Calculated properties

## Ba2HfMnO6 (space group #123)
SevenNet-l3i5 (machine-learned potential) results
remark: not the ground state
G_VRH: 94.94 GPa
Young's modulus (Voigt–Reuss–Hill average): 235.1 GPa
C11: 290.1 GPa
C12: 92.70 GPa
C13: 81.96 GPa
C33: 257.6 GPa

## barium selenate (BaSeO4) (space group #216), on the lattice of BaSO4
MACE-MPA-0 (machine-learned potential) results
G_VRH: 29.65 GPa
Young's modulus (Voigt–Reuss–Hill average): 78.69 GPa
C11: 106.4 GPa
C12: 60.60 GPa
C44: 35.26 GPa

## Na2NiO2 (space group I4/mmm)
MACE-MPA-0 (machine-learned potential) results
remark: doubtful: it relaxed to a cell whose proportions differ from the given one's by over 8%
G_VRH: 15.16 GPa
Young's modulus (Voigt–Reuss–Hill average): 39.52 GPa
ΔE relative to Cmc21: 30.72 meV per atom
Poisson's ratio (Voigt–Reuss–Hill average): 0.304
speed of sound (longitudinal, polycrystalline): 4.883 km/s
transverse acoustic velocity v_T in polycrystalline form: 2.593 km/s

## MnFeCo6 (space group #123)
PET-OMat-S (machine-learned potential) results
G_VRH: 82.73 GPa
Young's modulus (Voigt–Reuss–Hill average): 191.1 GPa
C11: 147.4 GPa
C12: 62.60 GPa
C13: 63.72 GPa
C33: 156.6 GPa

## In2GaSb3 (space group #44)
PBEsol results
remark: doubtful
G_VRH: 22.03 GPa
Young's modulus (Voigt–Reuss–Hill average): 56.90 GPa
Poisson's ratio (Voigt–Reuss–Hill average): 0.291
Vickers hardness H_V from an empirical formula: 3.327 GPa
speed of sound (longitudinal, polycrystalline): 3.636 km/s
transverse acoustic velocity v_T in polycrystalline form: 1.974 km/s

## Ga4AlAsSb4 (space group Cm)
PET-MAD-S 1.6 (machine-learned potential) results
G_VRH: 31.48 GPa
Young's modulus (Voigt–Reuss–Hill average): 78.52 GPa

## TiNiGe (space group #129)
MACE-MPA-0 (machine-learned potential) results
G_VRH: 52.34 GPa
Young's modulus (Voigt–Reuss–Hill average): 140.2 GPa
C11: 189.4 GPa
C12: 107.0 GPa
C13: 132.4 GPa
C33: 188.8 GPa

## Ru2IrNi (space group #156)
PET-OMat-S (machine-learned potential) results
G_VRH: 130.8 GPa
Young's modulus (Voigt–Reuss–Hill average): 338.1 GPa
C11: 482.2 GPa
C12: 172.3 GPa
C13: 162.8 GPa
C33: 490.0 GPa

## 4H-tin(IV) sulfide
PBE+D3(BJ) results
G_VRH: 23.50 GPa
Young's modulus (Voigt–Reuss–Hill average): 57.74 GPa
C11: 125.8 GPa
C12: 32.66 GPa
C13: 12.34 GPa

## K2Ca2AsSb (space group #99)
PET-OMAD-S (machine-learned potential) results
G_VRH: 10.01 GPa
Young's modulus (Voigt–Reuss–Hill average): 25.76 GPa
C11: 39.63 GPa
C12: 4.60 GPa
C13: 14.98 GPa
C33: 32.63 GPa

## Pb2CGe (space group #31)
PET-OMAD-S (machine-learned potential) results
G_VRH: 23.81 GPa
Young's modulus (Voigt–Reuss–Hill average): 62.56 GPa
Poisson's ratio (Voigt–Reuss–Hill average): 0.314
speed of sound (longitudinal, polycrystalline): 3.196 km/s
transverse acoustic velocity v_T in polycrystalline form: 1.664 km/s
Debye temperature (elastic): 191.9 K

## aluminum orthophosphate (AlPO4) (space group #82)
r²SCAN results
G_VRH: 23.02 GPa
Young's modulus (Voigt–Reuss–Hill average): 50.73 GPa
C11: 68.72 GPa
C12: -28.41 GPa
C13: 14.65 GPa
experiment: AlPO4 (α-quartz type, P3121): shear modulus 33.02 GPa (298 K, Hill average from single-crystal constants, ultrasonic pulse)